Compound	System	Functional	Remark	Result
the reaction HF* + O* → OH* + F* on Ir(100)	-	r²SCAN+rVV10//rev-vdW-DF2	not checked against measurements	reaction energy at infinite separation of the adsorbed species -0.72 eV
surface step Zr(CH₃)Br₃* + H* → ZrBr₃* + CH₄* on the Al-terminated (110) surface of D0_23 ZrAl₃	-	optB88-vdW//rev-vdW-DF2	this method puts whole depositions too far uphill	reaction energy at infinite separation of the adsorbed species 0.29 eV
a-SiO₂ surface with an areal OH density of 4.1 × 10¹⁴ cm⁻²	reaction O-H* + O-Sn(iPr)(NMe2)2* → (O)2Sn(iPr)(NMe2)* + HNMe2 (later ligand exchange; following O-H* + Sn(iPr)(NMe2)3 → O-Sn(iPr)(NMe2)2* + HNMe2; the grafted Sn is bonded to one O of the surface), lateral cell size 1.45 nm²	rev-vdW-DF2//r²SCAN+rVV10	not checked against measurements; one patch of a glass that a learned potential made	best-site reaction energy to the separated products 0.38 eV
reaction Ti(Cp)* + H* → Ti* + CpH* on Si/Ti-terminated Ti5Si3(0001)	-	RPBE//rev-vdW-DF2	this method puts whole depositions too far uphill; the program warned about an electronic state	reaction energy at infinite separation of the adsorbed species 2.46 eV
CO₂* → CO* + O* on Si-terminated ZrSi₂(021) (c < a < b)	-	rev-vdW-DF2	not checked against measurements	reaction energy at infinite separation of the adsorbed species -1.09 eV
splitting of chemisorbed CH₃CHCH₂N(CH₃)CH₃ into adsorbed CH₃CHCHN(CH₃)CH₃ and a hydrogen adatom on Al-terminated Ni₂Al₃(101̄1)	-	rev-vdW-DF2	not checked against measurements	reaction energy at infinite separation of the adsorbed species -0.09 eV
Ti(0001) with 3.4 F per nm² on its terrace	etch step *TiF + *F → TiF2(g) (the Ti is an adatom, and takes F from the terrace), 1.19 nm² cell	r²SCAN+rVV10	not checked against measurements; r2SCAN+rVV10's magnetism here may be an artefact	reaction energy to the adsorbed products, before desorption 0.25 eV; energy change to the adsorbed product in its lowest-energy binding mode found 0.14 eV
the reaction Al(CH3CH(CH2)CH3)2(acac)* → Al(CH3CH(CH2)CH3)2* + acac* on Al-terminated NiAl(100)	acac: acetylacetonate	rev-vdW-DF2	this method puts whole depositions too far uphill	reaction energy at infinite separation of the adsorbed species 0.18 eV
non-crystalline GeSe₂	reaction Ge-Se + HCl → Ge-Cl + H-Se of one molecule with one Ge-Se bond, mean of representative bonds, n = 3	rev-vdW-DF2 on r²SCAN+rVV10 geometries	the same calculation in r2SCAN+rVV10 missed its lab check on reaction energies; a learned potential made the glass	net reaction energy E_rxn (reference: molecule in vacuum and empty glass matrix, negative values favorable) 0.30 eV
the reaction NH3* + Cl* → NH2* + HCl* on Ru(0001) precovered with 5.9 Cl per nm²	1.02 nm² cell	rev-vdW-DF2	not checked against measurements	reaction energy at infinite separation of the adsorbed species 1.47 eV
H₁₂Si₁₀₈ model of a-Si:H with 10% H	reaction Si-H + NH3 → Si-NH2 + H2 of one molecule with one Si-H bond, mean of representative bonds, n = 3	rev-vdW-DF2 on r²SCAN+rVV10 geometries	the same calculation in r2SCAN+rVV10 missed its lab check on reaction energies; a learned potential made the glass; some cells of the glass have a lower form	energy change on reaction (starting from the free gas and the empty glass, by-product lost to the gas phase, negative if energetically favoured) -0.12 eV
amorphous ZrSiO4	reaction Si-O + H2 → Si-H + H-O of one molecule with one Si-O bond, lowest found in a search over such bonds	r²SCAN on r²SCAN+rVV10 geometries	the same calculation in r2SCAN+rVV10 missed its lab check on reaction energies; a learned potential made the glass; the search is unsure in glasses with a metal	net reaction energy E_rxn (reference: molecule in vacuum and empty glass matrix, negative values favorable) 0.60 eV